| crystal | symmetry | functional | result |
|---|---|---|---|
| Sc$_{2}$Ni$_{3}$Rh$_{3}$ | #47 | DFT-r2SCAN | reflectance (450 nm) 58 %; reflectance (550 nm) 56 %; reflectance (633 nm) 53 %; reflectance (650 nm) 53 % |
| K2S2O7 | C2/c | DFT-r2SCAN | field gradient Vzz (K) 1.29 ×10²¹ V/m²; field gradient's asymmetry (K) 0.88; quadrupole coupling size (K) 1.89 MHz; highest NQR line (K) 1.06 MHz; field gradient Vzz (S) 7.90 ×10²¹ V/m²; field gradient's asymmetry (S) 0.11 |